Formula; Case; Theory; Y–O(ligand carboxyl) bond distance (mean) [angstrom]; Average Y–OH bond length [angstrom]; Mean Y–O(water) bond distance [angstrom]; Number of hydrogen bonds accepted from the solute by outer-shell water molecules; Number of hydrogen bonds accepted from outer-sphere water molecules
aqueous [Y(C2H3O2)(OH)(H2O)5]⁺; "dodecahedral, singlet, ligand bound by 2 carboxyl O; ligand, in any protonation state: acetate"; B3LYP-D4/C-PCM with 12 explicit outer waters; 2.470; 2.266; 2.416; 9; 5